Simulation summary

Within WC, Bi2SeO6 (Ccce) is found to have a calculated minimum direct energy gap of 2.090 eV. C2H6Mg (P21/c) was studied in r2SCAN+D3(BJ), where its calculated minimum direct energy gap equals 3.016 eV. Within HSE06+D3, H4GeNI3 (R3) (remark: doubtful: two programs disagree under rev-vdW-DF2) is found to have a calculated minimum direct energy gap of 2.241 eV. SrY2Te4 (P2/m) was studied in DFT (LDA), where its calculated minimum direct energy gap equals 0.567 eV. Within DFT-HSE06, quartz-type GeO2 (under uniaxial strain of +1.5% in the [1-100] direction) is found to have a calculated minimum direct energy gap of 5.597 eV. Experiment gives unstrained GeO2 (hexagonal, quartz type, P3121) a band gap of 6.6 eV. Within DFT-HSE06, C10H14O4Pt (P-1) (at 1.5 GPa) is found to have a calculated minimum direct energy gap of 3.540 eV and an orientationally averaged effective hole mass (harmonic average) of 1.503 m₀. PbPtO3 (Cmcm) was studied in GW (G0W0@r2SCAN), where its calculated minimum direct energy gap equals 1.630 eV. Mg2SnS2Te (P3m1) was studied in DFT-HSE06, where its calculated minimum direct energy gap equals 2.000 eV. Within DFT-HSE06, HfTiGe2O8 (I-4) (-0.8% isotropic strain within the (001) plane) is found to have a calculated minimum direct energy gap of 4.421 eV and a median ħω of optical transitions of 9.758 eV. Within evGW0@r2SCAN, Zn2SnPbW2O12 (P-3) (at the lattice parameters of Zn2SnGeW2O12) is found to have a calculated minimum direct energy gap of 3.406 eV. Within DFT (LDA), SnWO5 (C2) (+2% uniaxial strain along [010]) is found to have a calculated minimum direct energy gap of 2.357 eV. C10H10Cl4N2Pt (C2/m) (at 3 GPa) was studied in rVV10, where its calculated minimum direct energy gap equals 0.897 eV. C16H10HgN4O2 (P-1) (P = 4.5 GPa) was studied in rVV10, where its calculated minimum direct energy gap equals 1.369 eV. Within DFT-HSE06, ordered Ga0.5Al0.5Sb (P3m1) is found to have a calculated minimum direct energy gap of 0.888 eV and an orientationally averaged effective hole mass (harmonic average) of 0.154 m₀. Mg2GeSn3O6 (Cm) was studied in r2SCAN+D3(BJ), where its calculated minimum direct energy gap equals 1.978 eV. Mg7SnO8 (R-3m) was studied in LMBJ, where its calculated minimum direct energy gap equals 0.768 eV.